First-principles data

* trigonal In2GaAlSb4 (P3m1, No. 156): BEEF-vdW density of states within about 0.2 eV of the Fermi energy 0.038 states/eV per atom
* Li7Sb (P-6m2): DFT (LDA) density of states within about 0.2 eV of the Fermi energy 0.319 states/eV per atom